First-principles data

We ran r2SCAN on MoAs in P-6m2, No. 187 (-3% strain along [0001], no Poisson relaxation) and found that its product of resistivity and electron mean free path in the ab plane is 13.69 10⁻¹⁶ Ω m², its ρ × λ parallel to the c axis is 10.00 10⁻¹⁶ Ω m², its total energy per atom referenced to zero strain is 20.17 meV per atom and its tension-positive uniaxial stress is -13.79 GPa.
When Sr2PtCu3 in R-3m, No. 166 is calculated with PBEsol, the product of resistivity and electron mean free path in the ab plane is 23.04 10⁻¹⁶ Ω m², the ρ × λ parallel to the c axis is 16.75 10⁻¹⁶ Ω m², the polycrystalline Poisson's ratio ν (Hill average) is 0.369, the polycrystalline longitudinal sound velocity is 3.590 km s⁻¹, the polycrystalline shear wave velocity is 1.634 km s⁻¹ and the ΘD (elastic) is 207.5 K.
When NiAu2In in P4/mmm, No. 123 is calculated with r2SCAN, the product of resistivity and electron mean free path in the ab plane is 9.066 10⁻¹⁶ Ω m² and the ρ × λ parallel to the c axis is 9.862 10⁻¹⁶ Ω m².
We ran PBEsol on W2Rh3Zn in P4/mmm, No. 123 and found that its product of resistivity and electron mean free path in the ab plane is 7.523 10⁻¹⁶ Ω m², its ρ × λ parallel to the c axis is 10.06 10⁻¹⁶ Ω m², its polycrystalline Poisson's ratio ν (Hill average) is 0.283, its polycrystalline longitudinal sound velocity is 5.523 km s⁻¹, its polycrystalline shear wave velocity is 3.039 km s⁻¹ and its ΘD (elastic) is 418.1 K.
When ScSb in P63/mmc, No. 194 (under 2 GPa) is calculated with PBEsol, the product of resistivity and electron mean free path in the ab plane is 32.43 10⁻¹⁶ Ω m² and the ρ × λ parallel to the c axis is 51.37 10⁻¹⁶ Ω m².
When TaIrRhAl in I-4m2, No. 119 is calculated with r2SCAN, the product of resistivity and electron mean free path in the ab plane is 53.29 10⁻¹⁶ Ω m² and the ρ × λ parallel to the c axis is 16.52 10⁻¹⁶ Ω m².
When Ru3LiSi2 in P4/mmm, No. 123 is calculated with PBEsol, the product of resistivity and electron mean free path in the ab plane is 5.778 10⁻¹⁶ Ω m², the ρ × λ parallel to the c axis is 11.09 10⁻¹⁶ Ω m², the polycrystalline Poisson's ratio ν (Hill average) is 0.273, the polycrystalline longitudinal sound velocity is 5.992 km s⁻¹, the polycrystalline shear wave velocity is 3.347 km s⁻¹ and the ΘD (elastic) is 481.6 K.
When Zr2GaC in R-3m, No. 166 is calculated with N12, the product of resistivity and electron mean free path in the ab plane is 13.34 10⁻¹⁶ Ω m², the ρ × λ parallel to the c axis is 41.16 10⁻¹⁶ Ω m² and the relative total energy (R3m phase taken as zero) is -13.31 meV per atom.
We ran PBEsol on CaRu2BGe2 in P4/mmm, No. 123 and found that its product of resistivity and electron mean free path in the ab plane is 18.61 10⁻¹⁶ Ω m², its ρ × λ parallel to the c axis is 15.67 10⁻¹⁶ Ω m², its polycrystalline Poisson's ratio ν (Hill average) is 0.257, its polycrystalline longitudinal sound velocity is 6.088 km s⁻¹, its polycrystalline shear wave velocity is 3.482 km s⁻¹ and its ΘD (elastic) is 461.5 K.
When TaPdCu in P-6m2 (on the lattice of TaNiCu) is calculated with r2SCAN+rVV10, the product of resistivity and electron mean free path in the ab plane is 8.824 10⁻¹⁶ Ω m² and the ρ × λ parallel to the c axis is 5.615 10⁻¹⁶ Ω m².
We ran r2SCAN on HfZrCu2 in P4mm, No. 99 and found that its product of resistivity and electron mean free path in the ab plane is 9.884 10⁻¹⁶ Ω m² and its ρ × λ parallel to the c axis is 15.97 10⁻¹⁶ Ω m².
When Zr2Pt3Al in R-3m, No. 166 is calculated with PBEsol, the product of resistivity and electron mean free path in the ab plane is 12.79 10⁻¹⁶ Ω m², the ρ × λ parallel to the c axis is 12.58 10⁻¹⁶ Ω m², the polycrystalline Poisson's ratio ν (Hill average) is 0.324, the polycrystalline longitudinal sound velocity is 4.896 km s⁻¹, the polycrystalline shear wave velocity is 2.500 km s⁻¹ and the ΘD (elastic) is 325.8 K.
When Ti2AgCuAl2 in P-6m2, No. 187 is calculated with PBEsol, the product of resistivity and electron mean free path in the ab plane is 26.30 10⁻¹⁶ Ω m², the ρ × λ parallel to the c axis is 4.721 10⁻¹⁶ Ω m², the polycrystalline Poisson's ratio ν (Hill average) is 0.282, the polycrystalline longitudinal sound velocity is 6.046 km s⁻¹, the polycrystalline shear wave velocity is 3.330 km s⁻¹ and the ΘD (elastic) is 445.3 K.
When LaPd3Au2 in P6/mmm is calculated with PBEsol, the product of resistivity and electron mean free path in the ab plane is 21.72 10⁻¹⁶ Ω m², the ρ × λ parallel to the c axis is 11.16 10⁻¹⁶ Ω m², the polycrystalline Poisson's ratio ν (Hill average) is 0.328, the polycrystalline longitudinal sound velocity is 4.191 km s⁻¹, the polycrystalline shear wave velocity is 2.120 km s⁻¹ and the ΘD (elastic) is 265.5 K.
When Ba2SrNa in Cmmm, No. 65 is calculated with PBEsol (remark: doubtful: it relaxed to a cell whose proportions differ from the given one's by over 8%), the product of resistivity and electron mean free path in the ab plane is 23.84 10⁻¹⁶ Ω m² and the ρ × λ parallel to the c axis is 30.34 10⁻¹⁶ Ω m².
When IrGe in P4/nmm is calculated with r2SCAN, the product of resistivity and electron mean free path in the ab plane is 6.440 10⁻¹⁶ Ω m² and the ρ × λ parallel to the c axis is 19.67 10⁻¹⁶ Ω m².
We ran PBEsol on TiHfZr2 in P4/mmm and found that its product of resistivity and electron mean free path in the ab plane is 5.932 10⁻¹⁶ Ω m² and its ρ × λ parallel to the c axis is 5.982 10⁻¹⁶ Ω m².
When ScSe in P-6m2, No. 187 is calculated with r2SCAN, the product of resistivity and electron mean free path in the ab plane is 9.537 10⁻¹⁶ Ω m², the ρ × λ parallel to the c axis is 13.32 10⁻¹⁶ Ω m² and the relative total energy (P63/mmc phase taken as zero) is 123.8 meV per atom.
When Ba2AgCu in P4/mmm, No. 123 is calculated with PBEsol, the product of resistivity and electron mean free path in the ab plane is 10.75 10⁻¹⁶ Ω m², the ρ × λ parallel to the c axis is 13.95 10⁻¹⁶ Ω m², the polycrystalline Poisson's ratio ν (Hill average) is 0.295, the polycrystalline longitudinal sound velocity is 2.716 km s⁻¹, the polycrystalline shear wave velocity is 1.466 km s⁻¹ and the ΘD (elastic) is 156.8 K.
We ran r2SCAN on Ca2LaCu in P4mm, No. 99 and found that its product of resistivity and electron mean free path in the ab plane is 19.28 10⁻¹⁶ Ω m² and its ρ × λ parallel to the c axis is 16.29 10⁻¹⁶ Ω m².
When BaRu in P63/mmc is calculated with PBEsol (remark: doubtful), the product of resistivity and electron mean free path in the ab plane is 40.56 10⁻¹⁶ Ω m².
When CuNiZn2 in P4/mmm is calculated with r2SCAN, the product of resistivity and electron mean free path in the ab plane is 7.144 10⁻¹⁶ Ω m² and the ρ × λ parallel to the c axis is 6.989 10⁻¹⁶ Ω m².
When WPtAl2 in P4/mmm, No. 123 is calculated with r2SCAN, the product of resistivity and electron mean free path in the ab plane is 10.08 10⁻¹⁶ Ω m² and the ρ × λ parallel to the c axis is 7.434 10⁻¹⁶ Ω m².
When La3ZnIn2 in P4/mmm, No. 123 is calculated with PBEsol, the product of resistivity and electron mean free path in the ab plane is 23.70 10⁻¹⁶ Ω m², the ρ × λ parallel to the c axis is 17.09 10⁻¹⁶ Ω m², the polycrystalline Poisson's ratio ν (Hill average) is 0.306, the polycrystalline longitudinal sound velocity is 3.431 km s⁻¹, the polycrystalline shear wave velocity is 1.812 km s⁻¹ and the ΘD (elastic) is 198.7 K.